First-principles data

Within DFT-PBEsol, Ti8Ge4AlSnPb2 (#12) (remark: doubtful: the cell and its end members may not have kept one structure) is found to have an enthalpy of mixing ΔH_mix from the P2/m end members Ti4Ge2SnPb and Ti4Ge2AlPb of -0.830 meV/atom.